Within rev-vdW-DF2, Cl2 P2 V1 W1 [#187] is found to have a mass density of 6.104 g/cm3, a mean distance to the closest neighbouring atom of 2.490 Å, a cell parameter a of 2.952 Å, a c-axis length of 13.25 Å and a V-site bond length averaged over the 6 nearest neighbours of 2.454 Å.
Experiment gives unstrained WO3 (P21/c) a density of 7.16 g/cm³ (crystalline, approximate). Within PBEsol, cubic WO<sub>3</sub> ([001] axis strained uniaxially by -1.5%) is found to have a mass density of 7.062 g/cm3, a mean distance to the closest neighbouring atom of 1.891 Å, a min. W–1NN distance of 1.875 Å, a longest W–neighbour distance in the first coordination sphere of 1.906 Å and an average transverse strain of 0.105 %.
Within PBEsol, C4 Ge1 Si3 [#156] is found to have a mass density of 3.938 g/cm3, a mean distance to the closest neighbouring atom of 1.899 Å, a cell parameter a of 3.124 Å, a c-axis length of 10.23 Å and a Ge-site bond length averaged over the 4 nearest neighbours of 1.953 Å.
Within PBE+D3(BJ), Sb2 Sc2 Se1 Te5 [#8] is found to have a mass density of 6.467 g/cm3, a mean distance to the closest neighbouring atom of 2.870 Å, a cell parameter a of 14.56 Å, a lattice parameter b of 3.982 Å, a c-axis length of 9.305 Å and a β angle of the conventional unit cell of 91.14 degrees.
Within PBE, Zr3ZnN [Cmcm] is found to have a mass density of 6.813 g/cm3, a mean distance to the closest neighbouring atom of 2.376 Å, a cell parameter a of 3.350 Å, a lattice parameter b of 11.53 Å, a c-axis length of 8.912 Å and a Zn-site bond length averaged over the 8 nearest neighbours of 2.888 Å.
Ga2ScIn3N6 [C2] was studied in r²SCAN, where its mass density equals 7.401 g/cm3, its mean distance to the closest neighbouring atom equals 2.185 Å, its cell parameter a equals 5.538 Å, its lattice parameter b equals 9.554 Å, its c-axis length equals 5.540 Å and its β angle of the conventional unit cell equals 110.3 degrees.
Mo1 Te4 Zr1 [#187] was studied in r2SCAN+rVV10, where its mass density equals 6.834 g/cm3, its mean distance to the closest neighbouring atom equals 2.819 Å, its cell parameter a equals 3.732 Å, its c-axis length equals 14.05 Å and its Te-site bond length averaged over the 3 nearest neighbours equals 2.819 Å.
Within r²SCAN, CsRbSnFI5 [Imm2] is found to have a mass density of 4.192 g/cm3, a mean distance to the closest neighbouring atom of 2.934 Å, a cell parameter a of 8.331 Å, a lattice parameter b of 8.396 Å, a c-axis length of 11.22 Å and a d<sub>avg</sub> (F site to first-shell neighbours) of 1.983 Å.